DFT results

crystal & system & functional & remark & result \\
\hline
hydroxylated α-cristobalite SiO2(101) (single silanols, 4.9 OH/nm²) & reaction Y-O-H* + LaCp3 → Y-O-La(C5H5)2* + CpH (next cycle's ligand exchange; following O-H* + YCp3 → O-Y(C5H5)2* + CpH and then O-Y(C5H5)2* + H2O → O-Y(C5H5)(OH)* + CpH and then O-Y(C5H5)(OH)* + H2O → O-Y(OH)2* + CpH; the grafted Y is bonded to three O and one OH of the surface), 1.63 nm² cell & HSE06-D3(BJ)//r2SCAN+rVV10 & a surface group had already gained or lost an atom, unlike in the equation; the starting fragment isn't quite the equation's & calculated gap of the thin slab with its surface states (before the step) 6.60 eV; highest occupied level of the slab (before the step, relative to vacuum) -7.75 eV; lowest unoccupied level of the slab (before the step, relative to vacuum) -1.15 eV; calculated gap of the thin slab with its surface states (at the transition state) 3.80 eV; calculated gap of the thin slab with its surface states (after the step, with any gaseous product gone) 4.23 eV; highest occupied level of the slab (after the step, with any gaseous product gone, relative to vacuum) -5.65 eV \\
hydroxylated (001) face of monoclinic-phase HfO2 with bridge-bonded OH at an areal density of 7.6 nm⁻² & band of the Hf-Cl stretch of Cl bonded to two Hf (one mode per cell) at the reacting site after the step O-H* + HfCl4 → O-HfCl3* + HCl, 1.1 nm² cell & PBEsol & the product may have lower forms & mean length of the stretching bonds 2.428 Å \\